non-crystalline (HfO2)0.784(Lu2O3)0.136(ZrO2)0.08 / r2SCAN+rVV10 (remark: a learned potential made the glass) / Cahill–Pohl κ_min at 300 K: 0.86 W/m·K / high-temperature amorphous limit of thermal conductivity (Cahill–Pohl): 0.94 W/m·K / speed of sound (longitudinal): 4.55 km/s / shear sound velocity: 2.38 km/s
non-crystalline As16Se84 (at.%) / r2SCAN+rVV10 (remark: a learned potential made the glass; its conductivities tend to be high) / Cahill–Pohl κ_min at 300 K: 0.24 W/m·K / high-temperature amorphous limit of thermal conductivity (Cahill–Pohl): 0.25 W/m·K / speed of sound (longitudinal): 2.09 km/s / shear sound velocity: 1.10 km/s
amorphous In60Sn40 oxide / r2SCAN+rVV10 (remark: a learned potential made the glass) / Cahill–Pohl κ_min at 300 K: 0.93 W/m·K / high-temperature amorphous limit of thermal conductivity (Cahill–Pohl): 1.0 W/m·K / speed of sound (longitudinal): 5.14 km/s / shear sound velocity: 2.59 km/s
non-crystalline (HfO2)0.851(Sc2O3)0.149 / r2SCAN+rVV10 (remark: a learned potential made the glass) / Cahill–Pohl κ_min at 300 K: 0.94 W/m·K / high-temperature amorphous limit of thermal conductivity (Cahill–Pohl): 1.1 W/m·K / speed of sound (longitudinal): 4.92 km/s / shear sound velocity: 2.58 km/s
non-crystalline (In2O3)0.22(ZnO)0.439(GeO2)0.341 / r2SCAN+rVV10 (remark: a learned potential made the glass) / Cahill–Pohl κ_min at 300 K: 0.90 W/m·K / high-temperature amorphous limit of thermal conductivity (Cahill–Pohl): 1.0 W/m·K / speed of sound (longitudinal): 4.83 km/s / shear sound velocity: 2.44 km/s
non-crystalline (Ta2O5)0.61(Bi2O3)0.29(Al2O3)0.1 / r2SCAN+rVV10 (remark: a learned potential made the glass) / Cahill–Pohl κ_min at 300 K: 0.68 W/m·K / high-temperature amorphous limit of thermal conductivity (Cahill–Pohl): 0.73 W/m·K / speed of sound (longitudinal): 3.66 km/s / shear sound velocity: 1.97 km/s
non-crystalline (SiO2)0.742(Al2O3)0.208(Li2O)0.05 / r2SCAN+rVV10 (remark: a learned potential made the glass; the cells have voids) / Cahill–Pohl κ_min at 300 K: 1.1 W/m·K / high-temperature amorphous limit of thermal conductivity (Cahill–Pohl): 1.4 W/m·K / speed of sound (longitudinal): 6.36 km/s / shear sound velocity: 3.70 km/s
non-crystalline Si40N40O20 / r2SCAN+rVV10 (remark: a learned potential made the glass) / Cahill–Pohl κ_min at 300 K: 1.5 W/m·K / high-temperature amorphous limit of thermal conductivity (Cahill–Pohl): 2.1 W/m·K / speed of sound (longitudinal): 8.99 km/s / shear sound velocity: 5.19 km/s